r2SCAN meta-GGA gives substitutional Sb on the P site (site 2 of 2) in ZrP (No. 160) (1/14 substitution) a DOS within ~0.4 eV of EF of 0.318 states/eV per atom. DFT-LDA gives substitutional Sn on the Cu site in Al₃Cu₂ (No. 164) (1/12 substitution) a DOS within ~0.4 eV of EF of 0.300 states/eV per atom.